a cubic Ra2CaWO6(110) slab (Fm-3m) (12.0 Å slab) was studied in PET-MAD-S 1.6 (machine-learned potential), where its surface energy σ equals 1.06 J/m². Within r²SCAN, a hexagonal Ti2Al(10-10) slab (P6_3/mmc) (3.9 Å slab) is found to have a surface energy σ of 2.37 J/m². Within r2SCAN+D4, a monoclinic Bi3AsSe3(010) slab (P2_1/m) (10.5 Å slab) (remark: doubtful: it includes the strain energy of another functional's geometry) is found to have a surface energy σ of 0.55 J/m². a tetragonal BaRhIrSn2(100) slab (I-4m2) (8.9 Å slab) was studied in PBEsol, where its surface energy σ equals 1.04 J/m². Within PBEsol, the (100) surface of Sc2In3 (P4/m) (10.6 Å film) is found to have a surface energy σ of 1.17 J/m². Within HSE06, a monoclinic Ti2NbC(110) slab (C2/m) (10.3 Å slab) (remark: doubtful: it includes the strain energy of another functional's geometry) is found to have a surface energy σ of 2.38 J/m². a trigonal AgCu2(11-20) slab (P3_112) (8.4 Å slab) was studied in HSE06 (remark: doubtful: it includes the strain energy of another functional's geometry), where its surface energy σ equals 1.16 J/m². Within PBEsol, the (110) surface of Pt (I4/mmm) (7.1 Å film) is found to have a surface energy σ of 1.79 J/m². Experimentally, Pt (phase not stated) has a mean surface energy of 2.28 J/m² (at melting point). an orthorhombic CsPdCl3(010) slab (Ibam) (13.6 Å slab) was studied in HSE06, where its surface energy σ equals 0.12 J/m². Within vdW-DF3-opt2, a monoclinic Hg3Zn2Te5(100) slab (C2) (15.0 Å slab) (remark: doubtful: it includes the strain energy of another functional's geometry) is found to have a surface energy σ of 0.49 J/m². a tetragonal LaSnSe(100) slab (I4/mmm) (4.2 Å slab) was studied in LDA (remark: doubtful: it includes the strain energy of another functional's geometry), where its surface energy σ equals 0.84 J/m². Within MACE-MPA-0 (machine-learned potential), a hexagonal Hf4BiAsP2(11-20) slab (P-6m2) (3.7 Å slab) is found to have a surface energy σ of 1.15 J/m². a tetragonal K2NaNbSe4(100) slab (I-42m) (15.9 Å slab) was studied in PBEsol (remark: doubtful: the cells may differ in a second way, such as a distortion that only some of them made, so their differences needn't come from the stated change), where its surface energy σ equals 0.18 J/m². The (100) surface of BaCrO4 (Pnma) (4.5 Å film) was studied in PBEsol, where its surface energy σ equals 0.37 J/m². Within MACE-MPA-0 (machine-learned potential), a scheelite-type potassium perruthenate(001) slab (12.6 Å slab) is found to have a surface energy σ of 0.13 J/m². a tetragonal Y5PdIn4(101) slab (P4/mmm) (6.9 Å slab) was studied in PBEsol, where its surface energy σ equals 1.21 J/m².